Simulation summary

| Crystal | Case | Theory | Result |
|---|---|---|---|
| activated complex of the gas-phase reaction in which SiHCl₃ silylates PtCl₂(CO)₂ to yield Pt(SiCl₃)Cl(CO)₂ and HCl | step 2 of 2 on the singlet surface | ωB97X-D3(BJ) | H–Cl separation for the bond created by the reaction 1.61 angstrom; MBO(H–Cl) for the bond formed during the reaction 0.45 |
| W(OH)Cl₄ + H₂O → W(OH)₂Cl₃ + HCl TS (protolysis, gas phase) | doublet pathway | ωB97X-D3(BJ) | d(H–Cl) of the forming bond 1.42 angstrom; MBO(H···Cl) for the bond being formed 0.69 |
| TS of the protolysis WCl₆(g) + CH₃C(O)OH(g) → W(CH₃C(O)O)Cl₅(g) + HCl(g) | singlet PES | ωB97X-D3(BJ) | d(H–Cl) of the forming bond 1.39 angstrom; MBO(H···Cl) for the bond being formed 0.74 |
| the transition state of the gas-phase protolysis NbCl3I2 + HI → NbCl2I3 + HCl | singlet path | ωB97X-D3(BJ) | d(H–Cl) of the forming bond 1.64 angstrom; MBO(H···Cl) for the bond being formed 0.34 |